Computed values

Formula	Symmetry	Theory	Result
Rb4SrCd3F12	Im-3m	DFT (r2SCAN)	r2SCAN gap without the coupling 4.51 eV
BaSrPtO3	C2/m	DFT (r2SCAN)	elastic constant (C11) 214 GPa; elastic constant (C12) 58.1 GPa; elastic constant (C13) 65.2 GPa; elastic constant (C22) 283 GPa; elastic constant (C23) 59.2 GPa; elastic constant (C33) 132 GPa